Compound  System  Method  Remark  Shift of the onset of the O K-edge absorption (relative to the same atom without the defect) [eV]  Shift of the centroid of the O K-edge absorption (relative to the same atom without the defect) [eV]
a-InGaZnO₄ (low density, 5.24 g/cc)  O atom (neighbours Ga at 1.84 Å (which has 4 O), In at 2.11 Å (5 O), In at 2.12 Å (4 O); 2.98 Å from the defect) at an O vacancy (charge +2; the missing O was bonded to 2 In and 2 Zn; nearest metals Zn at 2.3 Å, In at 2.5 Å, Zn at 3.1 Å, Ga at 3.3 Å and In at 3.3 Å)  r2SCAN with a full core hole  such values missed their lab check; a learned potential made the glass  -0.20  -0.03